First-principles data

We ran ωB97M-V/C-PCM//B3LYP-D4 on the breaking of the Si-N bond by OH⁻(aq) in SiN_x modeled as the cluster SiF3-NHSi(NH2)3 (3 extra explicit H2O, [etchant] = 1 M, associative alternative to the lowest pathway found) (remark: this method missed its lab check; ωB97M-V's Si-N barriers are far below those from measured etch rates) and found that its activation free energy at 25 °C (largest rise from the reactants or any earlier minimum) is 64.2 kJ mol⁻¹.

We ran LDA on vacancy-compensated Ge-doped rocksalt ZnO (Ge on 4.17% and vacancies on 4.17% of all cation sites) (stress-free, Zn44Ge2O48 SQS supercell, one configuration) (remark: not checked against measurements) and found that its lattice constant a is 4.209 Å.

When the P–N complex (P(Si)–N(O)) in zircon-type HfSiO4 (charge -1, spin 1/2, about C1 symmetry, nucleus: Hf with 8 O at 2.17 to 2.30 Å, with the most spin) is calculated with DD-PBE0 on HSE06 geometries (remark: hardly checked against measurements for such a metal; this charge is never the stable one; the orbital term is left out, and may be large; the isotropic part lacks core polarization), the A_iso(¹⁷⁷Hf) is -143 MHz and the ¹⁷⁷Hf dipolar HFC A_dip (A∥ = A_iso + 2A_dip) is -19.9 MHz.

We ran r²SCAN on a Ga atom (bonded to 5 O; 3.52 Å from the defect) at interstitial H (charge -1; as H on metal; nearest metals Zn at 1.7 Å, Ga at 1.7 Å, Ga at 2.6 Å, Ga at 2.6 Å and Ga at 3.3 Å) in amorphous oxide of Ga and Zn in the atomic ratio 5:1 (remark: such values missed their lab check; a learned potential made the glass; usually not the lowest form at this charge; the sign means little, as η is near 1) and found that its quadrupole interaction constant C_Q of the ⁷¹Ga nucleus is 5.5 MHz and its quadrupole asymmetry parameter η is 0.98.

We ran r2SCAN+rVV10//rev-vdW-DF2 on the reaction CO2* → CO* + O* on Al/Cu-terminated θ-CuAl2(101) (remark: the same calculation in rev-vdW-DF2 missed its lab check; the surface itself rearranges) and found that its transition-state energy relative to the adsorbed reactant is 0.73 eV and its transition-state energy referenced to the vapour-phase reactant is -0.11 eV.

When a C atom (in C4H10AlO; bonded to 3 H and Al) of reacted AlMe2(OiPr) (split into C4H10AlO (on O) and CH3 (on Si)) on amorphous SiO2 with 4.1 OH per nm² (coverage 0.69 per nm²) is calculated with HSE06 ΔSCF on r2SCAN+rVV10 geometries (remark: not checked against measurements; one small patch, and a learned potential made the glass; the surface is metastable, as it has a lower form; other products may be lower), the C 1s core-level shift with respect to C bound to 3 H and Al in gaseous dimethylaluminum isopropoxide is 0.07 eV.

When the reaction Hf* + Cl* + Hacnac(g) → Hf(acnac)* + HCl(g) (acnac = 4-iminopent-2-en-2-olate) at a top Hf atom (originally bonded to 4 O and 3 Cl) on chlorinated monoclinic HfO2(-111), with 9.2 Cl per nm² (1.31 nm² cell) is calculated with rev-vdW-DF2//r2SCAN+rVV10 (remark: not checked against measurements; includes the strain of a crowded layer; may include a rearrangement of the surface), the ligand uptake energy (negative = exothermic) is -1.46 eV.

We ran rev-vdW-DF2 with HSE06 band edges on Dy-site Cd in cubic Dy2O3 in #206 (8a site, 6-fold coordinated by O, average neighbour distance 2.28 Å, with elemental reservoirs) (remark: the guest's 4f shell is frozen; not checked against measurements) and found that its formation energy ΔEf with the Fermi level at the center of the bandgap is 6.50 eV and its stable charge state q at midgap EF is -1 e.

When a Ga atom (bonded to 4 O; 3.59 Å from the defect) at interstitial H (charge +1; as a hydroxyl; nearest metals Ga at 2.5 Å, In at 2.6 Å, In at 2.8 Å, In at 3.1 Å and In at 3.3 Å) in amorphous indium gallium zinc oxide with an atomic ratio of In:Ga:Zn = 3:2:1 is calculated with HSE06 on r2SCAN geometries (remark: such values missed their lab check; a learned potential made the glass), the quadrupole interaction constant C_Q of the ⁷¹Ga nucleus is -15.7 MHz.

When missing N atom near the interface of a HfO2 film on GaN(0001) (6.2 Å into the GaN from interface 2, the N face, (000-1), of GaN against HfO2, total charge +2, reaction: H in the N vacancy → the vacancy + H on a nearby anion) is calculated with r2SCAN + transition-state theory with a kT/h prefactor (remark: one path at one site in one model; an end point may not be fully relaxed; a higher saddle may be missing; the products have a lower arrangement; not checked against measurements), the log10 of the reverse-reaction rate per second with zero-point vibrational energy correction, 125 °C is 5.0 and the log10 of the reverse-reaction rate per second with zero-point vibrational energy correction, 400 °C is 8.5.

We ran r2SCAN on HSE06 geometries on Rh on Si's site in beta-Si3N4 in P63/m (charge -2, spin 3/2, about Cs symmetry, nucleus: Si with 4 N at 1.64 to 1.76 Å, 3.08 Å from the atom with the most spin, mean of 2 alike) (remark: the isotropic part lacks core polarization) and found that its Si-29 contact hyperfine constant is -4.52 MHz and its b(²⁹Si) (A∥ = a + 2b) is 0.47 MHz.

When the band of the antisymmetric C-H stretch of CH3 bonded to N (the higher in wavenumber of 2 such; 3 modes per cell) at the reacting site after the step Si-H* + Hf(NMe2)4 → Si-Hf(NMe2)3* + HNMe2 on hydrogen-covered (100) face of Si0.5Ge0.5 (2×1 phase, one H bound to each dimer atom) (in-plane cell area of 1.2 nm²) is calculated with PBEsol (remark: not checked against measurements; one random arrangement of the alloy; the product may have lower forms), the surface-normal component of the infrared intensity per cell is 2.8 km/mol.

When the reaction N2H4* → 2 NH2* on Ru(0001) precovered with 11.8 F per nm² (1.02 nm² cell) is calculated with r2SCAN+rVV10//rev-vdW-DF2 (remark: the same calculation in rev-vdW-DF2 missed its lab check on clean surfaces' barriers), the transition-state energy relative to the adsorbed reactant is 1.76 eV, the activation barrier for the back reaction starting from separately adsorbed products is 1.73 eV and the transition-state energy relative to that on the clean surface, both referenced to the gas phase is 0.01 eV.

We ran r2SCAN+rVV10 on the band of the bend of OH bonded to Ti (mixed with the torsion of OH bonded to Ti; the highest in wavenumber of 4 such; 2 modes per cell) on hydroxylated anatase TiO2(001) with 4.7 terminal OH groups per nm² (in-plane cell area of 1.3 nm²) (remark: such values missed their lab check in r2SCAN+rVV10; the real surface's full reconstruction is left out) and found that its intensity-weighted average harmonic wavenumber is 989 cm⁻¹ and its harmonic wavenumber with deuterium substituted for hydrogen is 725 cm⁻¹.

When the exchange reaction SiHCl2CH3(g) + Al(CH3)3(g) → SiHCl(CH3)2(g) + Al(CH3)2Cl(g) is calculated with transition-state theory with Eckart tunneling on CCSD(T)//ωB97X-D3(BJ) (remark: not checked against measurements), the log10 of the high-pressure-limit rate constant (cm³ molecule⁻¹ s⁻¹) at 100 °C is -27.0, the log10 of the high-pressure-limit rate constant (cm³ molecule⁻¹ s⁻¹) at 200 °C is -24.6, the log10 of the high-pressure-limit rate constant (cm³ molecule⁻¹ s⁻¹) at 300 °C is -23.0 and the log10 of the high-pressure-limit rate constant (cm³ molecule⁻¹ s⁻¹) at 400 °C is -21.8.

We ran PBEsol on a 6-atom Au cluster on TiN(111) terminated by a complete F layer at the positions of the next N layer (lowest-energy isomer identified, without surface reaction) (remark: the same calculation in r2SCAN+rVV10 missed its lab check; a larger cell may hold a lower, longer shape; an idealized termination) and found that its formation energy per atom with respect to bulk metal is 1.50 eV and its average binding energy per atom of the supported cluster, free-atom reference (positive = bound) is 2.24 eV.